compound & space group & theory & remark & result \\
\hline
EuAgSeF & P4/nmm & r2SCAN & - & mean Bader effective charge Q$_B$ of Ag 0.22 e; mean Bader effective charge Q$_B$ of Eu 1.62 e; mean Bader effective charge Q$_B$ of Se -0.99 e; mean Bader effective charge Q$_B$ of F -0.85 e \\
Sr$_2$Cu$_4$InGe$_3$ & P-4m2 & r2SCAN & - & EFG V$_{zz}$ (Sr) 2.45 ×10²¹ V/m²; EFG asymmetry parameter η at the Sr site 0.56; Sr quadrupolar coupling constant C$_Q$ (absolute value) 18.1 MHz; highest Sr NQR frequency 2.93 MHz; EFG V$_{zz}$ (In) -11.0 ×10²¹ V/m²; EFG asymmetry parameter η at the In site 0.00 \\
AgFeMo$_2$O$_8$ & C2/c & r2SCAN+U & - & number of 2p electrons per oxygen atom in filled states 4.8; centre of gravity of the occupied O 2p states with respect to the top of the valence band -3.17 eV \\
ZnAlSb$_2$ & I-42d & r2SCAN+rVV10 & - & intraband plasma frequency 4.17 eV; Fermi velocity v$_F$ (rms) 5.74 ×10⁵ m/s; ρ$_0$ × λ 18.0 ×10⁻¹⁶ Ω m²; minimum unscreened plasma frequency 4.07 eV; maximum plasma frequency 4.37 eV; ρ × λ (best axis) 16.8 ×10⁻¹⁶ Ω m² \\
LiCuPaS3 & P21/m & r2SCAN & - & electron effective mass m* 14.00 m_e \\
Rb$_5$Cd$_2$Tl$_{11}$ & Amm2 & r2SCAN & - & intraband plasma frequency 2.30 eV; Fermi velocity v$_F$ (rms) 5.59 ×10⁵ m/s; ρ$_0$ × λ 62.5 ×10⁻¹⁶ Ω m²; minimum unscreened plasma frequency 0.54 eV; maximum plasma frequency 3.87 eV; ρ × λ (best axis) 23.6 ×10⁻¹⁶ Ω m² \\
CaZrAs$_2$ & R-3m & r2SCAN & - & number of 4d electrons per zirconium atom in filled states 2.8; number of 4s electrons per arsenic atom in filled states 1.7; As 4s-band center vs. E$_F$ (occupied states) -10.54 eV; number of 4p electrons per arsenic atom in filled states 4.3; As 4p-band center vs. E$_F$ (occupied states) -2.45 eV \\
SrFeIrO$_5$ & P-1 & r2SCAN+U & - & max. atomic-sphere spin moment m$_s$ 3.65 Bohr magnetons; E(best non-AM order) − E(best AM order) -46 meV per magnetic atom \\
YRu2B2 & Fddd & r2SCAN & - & intraband plasma frequency 2.88 eV; Fermi velocity v$_F$ (rms) 4.25 ×10⁵ m/s; ρ$_0$ × λ 27.0 ×10⁻¹⁶ Ω m²; minimum unscreened plasma frequency 1.72 eV; maximum plasma frequency 3.50 eV; ρ × λ (best axis) 19.5 ×10⁻¹⁶ Ω m² \\
La6SiP4 & Cmcm & r2SCAN+rVV10 & - & mean Bader effective charge Q$_B$ of La 1.52 e; mean Bader effective charge Q$_B$ of Si -1.97 e; mean Bader effective charge Q$_B$ of P -1.79 e \\
Ba$_4$AgCuO$_6$ & Cmcm & r2SCAN & - & K$_0$ 82 GPa \\
BaLa$_2$Mg & P4mm & r2SCAN & - & ħω_p (intraband, unscreened) 2.54 eV; lowest of the three principal unscreened plasma energies 2.39 eV; ħω of the lowest plasmon 8.96 eV; −ε$_1$/ε$_2$ at 633 nm 0.61; opaque-surface solar absorptance α$_{sol}$ 35 %; visible light transmittance of a 10 nm film 32 % \\
LaNi$_5$B$_2$ & Immm & r2SCAN & - & shortest Ni–B distance 1.99 angstrom; shortest La–B distance 2.95 angstrom \\
MgMoPoO$_6$ & P2$_1$2$_1$2 & r2SCAN+rVV10 & - & EFG V$_{zz}$ (Mg) -1.11 ×10²¹ V/m²; EFG asymmetry parameter η at the Mg site 0.90; Mg quadrupolar coupling constant C$_Q$ (absolute value) 5.34 MHz; highest Mg NQR frequency 1.43 MHz; EFG V$_{zz}$ (Mo) -11.7 ×10²¹ V/m²; EFG asymmetry parameter η at the Mo site 0.23 \\
C$_{18}$H$_{32}$Cl$_2$N$_2$O$_4$ & P-1 & r2SCAN+rVV10 & - & elastic tensor component C$_{24}$ -4.5 GPa; elastic tensor component C$_{25}$ 3.1 GPa; elastic tensor component C$_{26}$ -0.3 GPa; elastic tensor component C$_{34}$ -2.0 GPa; elastic tensor component C$_{35}$ -2.1 GPa; elastic tensor component C$_{36}$ -0.5 GPa \\
Sr$_2$Rh$_4$Bi$_3$Sb & P-4m2 & r2SCAN & - & ρλ along the worst axis 75.7 ×10⁻¹⁶ Ω m² \\
Zr$_3$SbS$_8$ & R-3m & r2SCAN+rVV10 & - & visible light transmittance of a 10 nm film 46 %; width of the hyperbolic frequency range 0.34 eV; average imaginary part of the interband relative permittivity (800–2500 nm) 0.80 \\
Zn$_3$InGaO$_6$ & R3m & r2SCAN & - & EFG V$_{zz}$ (In) 7.05 ×10²¹ V/m²; EFG asymmetry parameter η at the In site 0.00; In quadrupolar coupling constant C$_Q$ (absolute value) 132 MHz; highest In NQR frequency 21.9 MHz; EFG V$_{zz}$ (Ga) -4.75 ×10²¹ V/m²; EFG asymmetry parameter η at the Ga site 0.00 \\
Cs3Y2(NH2)9 & R-3c & r2SCAN & - & V/N 12.2 Å³ per atom \\
Rb$_2$Hg$_3$Se$_4$ & Ibam & r2SCAN+rVV10 & - & ΔE$_{hull}$ 0.0 meV/atom; cohesive energy per atom 2.35 eV per atom; density ρ 6.64 g/cc; spin-orbit-corrected formation energy per atom -0.721 eV per atom \\
Nd$_4$Ni$_3$O$_8$ & I4/mmm & r2SCAN+U & - & in-plane electron effective mass m*$_{ab}$ 1.7 m_e; effective mass of electrons along the crystallographic c axis 9.2 m_e \\
Ba$_2$In$_4$Ga$_3$Ge & P-4m2 & r2SCAN & - & L* value 81; CIELAB a* (+ red, − green) 1; CIELAB b* (+ yellow, − blue) -2; CIE 1976 a,b chroma 3 \\
AgNiTc$_2$O$_8$ & C2/m & r2SCAN+U & - & m(Ni) 1.61 Bohr magnetons; m(Tc) -0.19 Bohr magnetons \\
RhTe$_6$Cl$_3$ & R-3c & r2SCAN+rVV10 & - & VB1–VB2 splitting 0.00 eV \\
TeSO4 & Cc & r2SCAN & - & average atomic basin volume of tellurium from Bader analysis 16.8 Å³; average atomic basin volume of sulfur from Bader analysis 12.6 Å³; average atomic basin volume of oxygen from Bader analysis 15.3 Å³ \\
CuCrGeS$_4$ & Imma & r2SCAN shifted to the HSE06 gap & - & refractive index along the a axis at 589 nm 3.68; refractive index along the b axis at 589 nm 3.78; index of refraction for c-polarized light (589 nm) 3.89 \\
PtCu$_4$Au$_5$ & P4/mmm & r2SCAN & metallic, and in good metals electrons carry most of the heat & Pugh ratio (K/G) 5.30; speed of sound (longitudinal) 3.62 km/s; transverse wave speed c$_T$ 1.41 km/s; average speed of sound 1.59 km/s; Debye temperature (Θ$_D$) 193 K; κ$_L$,min 0.59 W m-1 K-1 \\
Hf$_2$Be$_{17}$ & P6$_3$/mmc & r2SCAN & - & number of 5d electrons per hafnium atom in filled states 2.9; Hf 5d-band center vs. E$_F$ (occupied states) -2.37 eV \\
LaCeBr$_5$ & P2$_1$/m & r2SCAN+U & - & total magnetic moment per atom 0.29 Bohr magnetons per atom \\
Ca2CuAu3 & Fmmm & r2SCAN & - & formation energy -0.63 eV per atom \\
AmP$_7$ & P2$_1$/c & r2SCAN & - & V/N 20.2 Å³ per atom \\
Cd$_2$GeO$_4$ & Fddd & r2SCAN & - & VB1–VB2 splitting 0.00 eV \\